Computed values

| Formula | System | Method | Remark | Result |
|---|---|---|---|---|
| the gas-phase protolysis SiF4 + HCl → SiClF3 + HF | - | ωB97M-V//ωB97X-D3(BJ) | this method missed its lab check on activation energies | enthalpy of activation at 298 K (singlet pathway, from separated reactants) 153.0 kJ mol⁻¹ |
| the gas-phase reaction AlH2(dmap) → AlH2(CH3N(CH2)CH3) + CH3CHO | dmap: 1-dimethylamino-2-propoxide | RPBE//PBE0-D3(BJ) | the same calculation in ωB97M-V missed its lab check on main-group barriers | activation enthalpy at 298 K (one step) 201.1 kJ mol⁻¹ |
| gas-phase reaction WCl5 + C6H5OH → W(OC6H5)Cl4 + HCl | second reactant: a molecular model of a phenolic hydroxyl; surface modeled: an oxidised carbon mask, or a resist | r2SCAN-D4//ωB97X-D3(BJ) | not checked against measurements; strong spin-orbit coupling is left out | H(TS) − H(separated reactants) at 298 K on the doublet (S = 1/2) surface -6.0 kJ mol⁻¹ |
| the gas-phase reaction Si(NHtBu)4 → Si(NH2)(NHtBu)3 + Me2C=CH2 | - | ωB97M(2)//PBE0-D3(BJ) | not checked against measurements | enthalpy of activation at 298 K (one step) 280.0 kJ mol⁻¹ |
| gas-phase abstraction Ir(MeCp)(chd) + NH2 → Ir(cyclo[CH2CHCHCHCHCH])(MeCp) + NH3 | chd: 1,3-cyclohexadiene | r2SCAN-D4//ωB97X-D3(BJ) | the same calculation in ωB97M-V missed its lab check on activation energies | H(TS) − H(separated reactants) at 298 K on the doublet (S = 1/2) surface -8.4 kJ mol⁻¹ |
| gas-phase reaction InCl2(NHMe) → InHCl2 + HN=CH2 | - | PBE0-D3(BJ) | not checked against measurements | enthalpy of activation at 298 K (one step) 162.0 kJ mol⁻¹; ΔS^‡ for one step at 298 K, 1 bar -13 J/(mol K) |
| gas-phase reaction Ga(NEt2)3 + HF → GaF(NEt2)2 + HNEt2 | - | ωB97M(2)//PBE0-D3(BJ) | not checked against measurements; the reactants first form a complex; the barrier from the reactants' complex may be much higher | single-step enthalpy of the transition state relative to separated reactants at 298 K -45.7 kJ mol⁻¹ |
| gas-phase reaction Ir(acac)(chd) + H2 → IrH(chd) + Hacac | acac: acetylacetonato, chd: 1,3-cyclohexadiene | CCSD(T)//ωB97M-V | not checked against measurements; the saddle lies below the separated products; oxidative addition wasn't searched | single-step enthalpy of the transition state relative to separated reactants at 298 K 118.6 kJ mol⁻¹ |
| the gas-phase reaction NH3 + cyclo[OSiH2OSiH2OSiH2OSiH2] → NH2SiH2OSiH2OSiH2OSiH2OH | second reactant: a molecular model of a siloxane ring of four Si; surface modeled: silica | ωB97M-V//ωB97X-D3(BJ) | not checked against measurements | enthalpy of activation at 298 K (singlet pathway, from separated reactants) 116.4 kJ mol⁻¹ |
| vapor-phase oxidative addition (OA) step IrH(CO)₃ + NH₃ → IrH₂(NH₂)(CO)₃ | - | PBE0-D3(BJ)//ωB97X-D3(BJ) | the same calculation in ωB97M-V missed its lab check on activation energies | enthalpy of activation at 298 K (singlet pathway, from separated reactants) 121.7 kJ mol⁻¹ |
| addition reaction WOF₄ + SiH₂Cl₂ → W(SiH₂ClO)ClF₄ in the gas phase | - | CCSD(T)//ωB97X-D3(BJ) | not checked against measurements; its basis overbinds saddles with such heavy atoms, so the barrier is probably too low | enthalpy of activation at 298 K (singlet pathway, from separated reactants) 88.4 kJ mol⁻¹ |
| gas-phase abstraction Ru(dmpd)2 + H → Ru(CH3C(CH2)CHC(CH2)CH2)(dmpd) + H2 | dmpd: 2,4-dimethylpentadienyl | ωB97M-V//ωB97X-D3(BJ) | this method missed its lab check on activation energies | H(TS) − H(separated reactants) at 298 K on the doublet (S = 1/2) surface 33.9 kJ mol⁻¹ |
| homogeneous gas-phase protolytic reaction between BCl₃ and N₂H₄ producing BCl₂NHNH₂ and HCl | - | r2SCAN-D4//ωB97X-D3(BJ) | the same calculation in ωB97M-V missed its lab check on activation energies | enthalpy of activation at 298 K (singlet pathway, from separated reactants) -13.0 kJ mol⁻¹ |
| the gas-phase ligand exchange MoO2Br2 + Al(C2H5)3 → MoO2(C2H5)Br + Al(C2H5)2Br | - | PW6B95-D3(BJ)//ωB97X-D3(BJ) | not checked against measurements | enthalpy of activation at 298 K (singlet pathway, from separated reactants) -51.7 kJ mol⁻¹ |
| gas-phase reaction SbF3 + NH3 → SbF2(NH2) + HF | - | ωB97M(2)//PBE0-D3(BJ) | not checked against measurements; the saddle lies below the separated products; the barrier from the reactants' complex may be much higher | single-step enthalpy of the transition state relative to separated reactants at 298 K 35.2 kJ mol⁻¹ |
| gas-phase reaction Y(OMe)3 + H2O → Y(OH)(OMe)2 + MeOH | - | ωB97M-V//PBE0-D3(BJ) | not checked against measurements; the saddle lies below the separated products; the reactants first form a complex; the barrier from the reactants' complex may be much higher | single-step enthalpy of the transition state relative to separated reactants at 298 K -75.6 kJ mol⁻¹; ΔG^‡ at 298 K, 1 bar for one step, referenced to isolated reactants -28 kJ mol⁻¹; ΔG^‡ at 500 K, 1 bar for one step, referenced to isolated reactants 6 kJ mol⁻¹; ΔG^‡ at 700 K, 1 bar for one step, referenced to isolated reactants 39 kJ mol⁻¹ |